Calculated properties

formula; space group; case; functional; result
CdMn₃Ge₂; P6/mmm, hexagonal; -; PBEsol; "DOS near E_F (about ±0.4 eV) 0.735 states/eV per atom; degree of spin polarisation around E_F -23.74 %; arithmetic mean of the Voigt and Reuss shear moduli 63.17 GPa; Hill-averaged Young's modulus 159.7 GPa; elastic tensor component C11 180.4 GPa; elastic tensor component C12 47.60 GPa"
AlCu₄Sc; F-43m, cubic; neutral Cu antisite on the Sc site, 24-atom cell; LDA; DOS near E_F (about ±0.4 eV) 0.386 states/eV per atom
Ta₇ZrC₄; P3m1, trigonal; -; r2SCAN+SOC; DOS near E_F (about ±0.4 eV) 0.354 states/eV per atom
Ni₉MoTi₂; P4/mmm, tetragonal; neutral Ni antisite on the Ti site, 48-atom cell; HSE06; DOS near E_F (about ±0.4 eV) 0.601 states/eV per atom